[HSE06 on r2SCAN geometries] amorphous In-Ga-Zn oxide (In:Ga:Zn = 3:1:2), O atom (bonded to 3 In and 1 Ga; 3.23 Å from the defect) at an O vacancy holding one H (charge -1; as H on metal; the missing O was bonded to 1 In and 2 Zn; nearest metals Zn at 1.8 Å, In at 1.9 Å, Zn at 1.9 Å, In at 3.1 Å and Ga at 3.5 Å) (remark: such values missed their lab check; a learned potential made the glass; it may ionize in a larger cell; metals trap two of the electrons, and in HSE06 such forms are almost never as stable as charge +1): quadrupole coupling C_Q of ¹⁷O = -2.14 MHz
[HSE06 on r2SCAN geometries] amorphous InZnO_x (In/Zn = 1/2), O atom (bonded to 1 In and 3 Zn; 3.00 Å from the defect) at an O vacancy (charge 0; the missing O was bonded to 4 Zn; nearest metals Zn at 1.4 Å, Zn at 1.6 Å, Zn at 1.7 Å, Zn at 2.3 Å and Zn at 3.1 Å) (remark: such values missed their lab check; a learned potential made the glass): quadrupole coupling C_Q of ¹⁷O = -3.12 MHz